Calculated properties

AlMe2Cl adsorbed on fluorinated β-Ga2O3(010), with 2.9 terminal F and 8.7 bridging F per nm², coverage 0.73 per nm², intact / rev-vdW-DF2//r2SCAN+rVV10 (remark: not checked against measurements; counts from the monomer, though the vapour can be largely dimers; the surface is metastable, as it has a lower form; at best metastable, as a reacted form is lower in r2SCAN+rVV10) / E<sub>slab</sub>+ads − E<sub>slab</sub> − E<sub>ads</sub>,free -2.03 eV
SiHCl<sub>3</sub>/Si(100)-(2×1) with OH and H on opposite ends of each dimer and every OH on the same side of the row, coverage 0.85 per nm², intact / ωB97M-V//r2SCAN+rVV10 (remark: not checked against measurements; at best metastable, as a reacted form is lower in r2SCAN+rVV10) / E<sub>slab</sub>+ads − E<sub>slab</sub> − E<sub>ads</sub>,free -0.49 eV